Formula; Symmetry; Case; Functional; Result
lanthanum manganese iridium arsenide (LaMn2Ir2As12); C2/m, monoclinic; -; hybrid DFT (HSE06); largest spin moment on one atom 1.486 μB
KSrCO3F; P-6m2, hexagonal; -; DFT (r2SCAN); energy of formation -2.6 eV per atom
W-Mo compound W5Mo; Cmmm, orthorhombic; (0 1 0) surface, 4.5-Å-thick slab; DFT-PBEsol; surface energy 3.4 J/m²
Sr-Ca-Pt-Cd compound SrCaPt2Cd; Imm2, orthorhombic; (0 1 0) surface, 8.8-Å-thick slab; DFT-PBEsol; "mean distance to the nearest neighbour 2.769 Å; distance between the film's outermost nuclei 7.864 Å; shortest distance between two atoms 2.522 Å"